compound & symmetry & case & functional & remark & surface formation energy [J/m2] \\
\hline
rhombohedral Al3DyC3 & R3m, No. 160 & (10-14) face & r²SCAN+rVV10 & may be polar & 1.9 \\
brannerite-type thorium titanate & - & (010) face & DFT (r2SCAN) & - & 1.0 \\